In5AlAs2Sb4 [P1], P substituting for Sb (site 2 of 4), 1 in 12; r2SCAN meta-GGA; lattice constant a: 4.452 Å; lattice constant b: 8.922 Å; lattice constant c: 9.994 Å; mean distance from the doped site to its 4 nearest neighbours: 2.567 Å; change in volume per atom: -1.780 %
NaNiAsO$_4$ [R$\bar{3}$]; HSE06 hybrid DFT; lattice constant a: 4.961 Å; lattice constant c: 26.45 Å; vs measured: a = 4.955, c = 26.47 Å
Ti5Sn2 [C2/m]; r2SCAN meta-GGA; lattice constant a: 9.731 Å; lattice constant b: 3.804 Å; lattice constant c: 6.886 Å
ZnSe [R3m], Ag substituting for Zn (site 1 of 3), 1 in 12; r2SCAN meta-GGA; lattice constant a: 4.002 Å; lattice constant c: 29.84 Å; mean distance from the doped site to its 4 nearest neighbours: 2.575 Å; change in volume per atom: 1.086 %
gamma'-MoC [P63/mmc]; r2SCAN meta-GGA; lattice constant a: 2.916 Å; lattice constant c: 11.36 Å; vs measured: a = 2.932, c = 10.97 Å (γ', TiAs type, 298 K)
La$_2$CuSn$_4$ [Pm]; DFT (PBEsol); lattice constant a: 4.482 Å; lattice constant b: 4.443 Å; density: 7.522 g/cm³; mean distance to the nearest neighbour: 2.825 Å; mean distance from Cu to its 5 nearest neighbours: 2.607 Å
Li$_2$MgIn [Fm$\bar{3}$m], lithium-site copper, 1 out of 16; r2SCAN meta-GGA; lattice constant a: 6.636 Å; mean distance from the doped site to its 8 nearest neighbours: 2.806 Å; change in volume per atom: -1.691 %
La$_2$AgSi$_3$ [Fmmm], lanthanum-site lutetium (next to 4 Ag and 8 Si), 1 out of 8; r2SCAN meta-GGA; lattice constant a: 8.369 Å; lattice constant b: 8.792 Å; lattice constant c: 14.47 Å; mean distance from the doped site to its 12 nearest neighbours: 3.234 Å; change in volume per atom: -2.011 %